Computed values

Compound; System; Functional; Remark; ²H quadrupolar coupling constant (C_Q) [MHz]; Asymmetry parameter of the nuclear quadrupole interaction
amorphous InGaZnO4 cooled from the melt at 270 K/ps; "H atom (neighbours Zn at 1.70 Å (which has 3 O), In at 1.78 Å (4 O); nearest O at 2.50 and 2.57 Å) at interstitial H (charge -1; as H on metal; nearest metals Zn at 1.7 Å, In at 1.8 Å, Ga at 2.5 Å, Zn at 3.3 Å and Zn at 3.3 Å)"; LAK on r2SCAN geometries; "such values missed their lab check, which had only other elements; a learned potential made the glass; usually not the lowest form at this charge"; 0.082; 0.16